{"formula": "ZrHfGe2O8", "sg": "I-4", "xc": "r2SCAN", "electron effective mass [m0]": 0.81}
{"formula": "HfGeZrTiO8", "sg": "Pm", "xc": "PBEsol", "electron effective mass [m0]": 0.84}